At the DFT-r2SCAN level, Pt on Al's site in ScAl7N8 (Cm) (an ordered alloy, on the 2a site with 4 N neighbours at a mean 1.91 Å) (remark: this charge state isn't settled) shows a nearest-neighbour Pt–N distance, charge state +1 of 2.04 angstrom, an off-centre displacement of the Pt atom at charge +1 of 0.39 angstrom, a nearest-neighbour Pt–N distance, charge state -1 of 2.12 angstrom and an off-centre displacement of the Pt atom at charge -1 of 0.35 angstrom.